Computed values

| formula | case | theory | orientationally averaged effective hole mass (harmonic average) [m0] |
|---|---|---|---|
| orthorhombic FeS2 | -1.2% uniaxial strain along [010] | optB88-vdW | 0.738 |